With scalar-relativistic LDA, we obtain for an isolated pair of neutral Lu and Pb atoms (lowest electronic state found, spin-unrestricted) (remark: unlike r2SCAN's) a net unpaired electron count at an internuclear distance of 2.6 Å of 1. With scalar-relativistic LDA, we obtain for the Ta + Pb system (two neutral atoms in free space) (lowest electronic state found, unrestricted calculation) (remark: unlike r2SCAN's) a net unpaired electron count at an internuclear distance of 1.6 Å of 1 and a net unpaired electron count at an internuclear distance of 2.4 Å of 1. With scalar-relativistic CCSD(T), we obtain for the La + Pb system (two neutral atoms in free space) (lowest electronic state found, unrestricted calculation) (remark: unlike r2SCAN's) a net unpaired electron count at an internuclear distance of 0.7 Å of 3.